(NH4)2TiF6 [P-3m1] / HSE06+D3 / calculated band gap 7.29 eV
Sr2Zr7O16 [R-3, #148] / r2SCAN meta-GGA / density 5.57 g/cm³ / energy above competing phases -5 meV/atom / cohesive energy 7.24 eV/atom
Ba(BF4)2 [C2/m] / HSE06 hybrid DFT / calculated least direct gap 10.77 eV
alpha-zinc phosphate / Boltzmann equation in r2SCAN / share of the lattice thermal conductivity that is tunnelling between modes at 300 K by the Boltzmann equation in r2SCAN 13.79 % / ratio of the best direction's lattice thermal conductivity to the worst's at 300 K by the Boltzmann equation in r2SCAN 1.59 / lattice thermal conductivity in its worst direction at 300 K by the Boltzmann equation in r2SCAN 1.61 W/(m K) / mean width of the phonons, as a share of their frequency, at 300 K by the Boltzmann equation in r2SCAN 2.93 % / mean lattice thermal conductivity in r2SCAN at 300 K 2.22 W/(m K)
CuGa3P2Se2 [P-4m2, #115] / Boltzmann equation in r2SCAN+rVV10 / share of the lattice thermal conductivity that is tunnelling between modes in r2SCAN with dispersion forces at 300 K 0.85 % / ratio of the best direction's lattice thermal conductivity to the worst's at 300 K by the Boltzmann equation in r2SCAN 1.88 / lattice thermal conductivity in its worst direction at 300 K by the Boltzmann equation in r2SCAN 7.23 W/(m K) / mean width of the phonons, as a share of their frequency, in r2SCAN with dispersion forces at 300 K 1.3 % / mean lattice thermal conductivity at 300 K by the Boltzmann equation in r2SCAN 11.47 W/(m K)
Cs2NdP5O15 [Cc, #9] / DD-r2SCANH (remark: 4f levels left out) / calculated band gap 9.65 eV
olivine-type Mg2SiS4 / r2SCAN+rVV10 / lattice thermal conductivity along a at 300 K by the Boltzmann equation in r2SCAN 3.71 W/(m K) / lattice thermal conductivity along b at 300 K by the Boltzmann equation in r2SCAN 4.90 W/(m K) / lattice thermal conductivity along c at 300 K by the Boltzmann equation in r2SCAN 7.27 W/(m K) / free path beyond which half of the heat is carried at 300 K by the Boltzmann equation in r2SCAN 33.7 nm / mean lattice thermal conductivity with one isotope of each element at 300 K by the Boltzmann equation in r2SCAN 5.39 W/(m K) / share of the heat-carrying phonons' scattering that is by four-phonon collisions at 300 K by the Boltzmann equation in r2SCAN 5.3 %
CuCdGaS3 [C2221, #20] / r2SCAN+rVV10 / density 4.63 g/cm³ / energy above competing phases 22 meV/atom / cohesive energy 3.67 eV/atom